DFT results

orthorhombic ordered Hf₀.₂₅Zr₀.₅Ti₀.₂₅O₂ (C222) (ε_[100] = -1%, uniaxial) was studied in PBEsol, where its theoretical smallest direct gap equals 3.073 eV. chalcopyrite silver aluminium selenide (I4̄2d) was studied in PBE+D3(BJ), where its theoretical smallest direct gap equals 1.238 eV. Experiment gives it a band gap of 2.55 eV (chalcopyrite). tetragonal TaVO₅ (I4mm) (pressurized to 4 GPa) was studied in PBEsol, where its theoretical smallest direct gap equals 0.166 eV. Within GW (G0W0@PBE), orthorhombic titanium orthosilicate (TiSiO₄) (Cmmm) ([100] axis strained by +2.4%, remaining dimensions unchanged) is found to have a theoretical smallest direct gap of 2.706 eV. Within PBE, SnC (P63mc) is found to have a theoretical smallest direct gap of 0.678 eV. Within LDA, monoclinic ordered Sn₀.₂₅Ge₀.₇₅Se (Pm) (+0.75% isotropic strain within the (001) plane) is found to have a theoretical smallest direct gap of 0.731 eV. Within PBE+D3, monoclinic ZnAl₆SiN₈ (Pm) (+0.75% isotropic strain within the (010) plane) is found to have a theoretical smallest direct gap of 3.801 eV. Within PBEsol, In2AlN3 (Cmc21) (-2% uniaxial strain along [010]) is found to have a theoretical smallest direct gap of 0.918 eV.